{"compound": "InSe3", "space_group": "No. 1", "system": "arsenic substituting for selenium (AsSe), Wyckoff 1a (0.98, 0.73, 0.35), at the chemical potential limit that most favors the defect", "method": "r2SCAN+rVV10 with HSE06 band edges", "remark": "further charges may be stable", "formation energy with Fermi level at valence band top (charge 0) [eV]": 0.56, "formation energy with Fermi level at valence band top (charge -1) [eV]": 0.95}
{"compound": "CsOH·3H2O", "space_group": "P21/c", "system": "Sr on Cs's site, in the growth that favours it most", "method": "r2SCAN+rVV10 with HSE06 band edges", "formation energy with Fermi level at valence band top (charge +1) [eV]": -2.05, "formation energy with Fermi level at valence band top (charge 0) [eV]": 4.08}
{"compound": "Hf2N2S", "space_group": "No. 71", "system": "nitrogen on the sulfur site (NS), Δμ at the growth limit of lowest defect ΔH_f", "method": "r2SCAN with HSE06 band edges", "formation energy with Fermi level at valence band top (charge 0) [eV]": 3.19, "formation energy with Fermi level at valence band top (charge -1) [eV]": 3.56}
{"compound": "ZnSnSbAs", "space_group": "No. 9", "system": "aluminum substituting for tin (AlSn), Δμ at the growth limit of lowest defect ΔH_f", "method": "r2SCAN+rVV10 with HSE06 band edges", "formation energy with Fermi level at valence band top (charge 0) [eV]": 0.42, "formation energy with Fermi level at valence band top (charge -1) [eV]": 0.44}
{"compound": "SrCu2O4", "space_group": "No. 88", "system": "lanthanum substituting for strontium (LaSr), host decomposition products as atomic reservoirs", "method": "r2SCAN with HSE06 band edges", "remark": "further charges may be stable", "formation energy with Fermi level at valence band top (charge +1) [eV]": -1.93}
{"compound": "Ag3TaS4", "space_group": "No. 215", "system": "nickel substituting for tantalum (NiTa), Δμ at the growth limit of lowest defect ΔH_f", "method": "r2SCAN+rVV10 with HSE06 band edges", "remark": "further charges may be stable", "formation energy with Fermi level at valence band top (charge +1) [eV]": 2.64, "formation energy with Fermi level at valence band top (charge 0) [eV]": 2.80, "formation energy with Fermi level at valence band top (charge -1) [eV]": 3.83, "formation energy with Fermi level at valence band top (charge -2) [eV]": 5.77, "formation energy with Fermi level at valence band top (charge -3) [eV]": 8.52}
{"compound": "Y4C7", "space_group": "No. 14", "system": "boron substituting for carbon (BC), Wyckoff 2a (0, 0, 0), at the chemical potential limit that most favors the defect", "method": "r2SCAN with HSE06 band edges", "formation energy with Fermi level at valence band top (charge +3) [eV]": 0.64, "formation energy with Fermi level at valence band top (charge +2) [eV]": 0.92, "formation energy with Fermi level at valence band top (charge +1) [eV]": 1.22, "formation energy with Fermi level at valence band top (charge 0) [eV]": 1.52, "formation energy with Fermi level at valence band top (charge -1) [eV]": 2.53}
{"compound": "ordered Zr0.5Ti0.5S2", "space_group": "No. 12", "system": "sulfur vacancy (VS), 4i site at (0.12, 0, 0.77), under the growth conditions most favorable for the defect", "method": "r2SCAN+rVV10 with HSE06 band edges", "remark": "further charges may be stable", "formation energy with Fermi level at valence band top (charge +2) [eV]": -0.47, "formation energy with Fermi level at valence band top (charge +1) [eV]": 0.45}